Computed values

detailed balance with unit sticking on rev-vdW-DF2 gives adsorbed CH3OH on Mo(321) (remark: this method missed its lab check on binding energies) a log10(k_des/s⁻¹) at 200 °C of 5.8, a log10(k_des/s⁻¹) at 300 °C of 7.6 and a log10(k_des/s⁻¹) at 400 °C of 8.8.
detailed balance with unit sticking on rev-vdW-DF2 gives Ru(EtCp)(dmpd) adsorbed on Ru(10-15) (dmpd: 2,4-dimethylpentadienyl) (remark: this method missed its lab check on binding energies) a log10(k_des/s⁻¹) at 200 °C of -26.4, a log10(k_des/s⁻¹) at 300 °C of -18.7 and a log10(k_des/s⁻¹) at 400 °C of -13.3.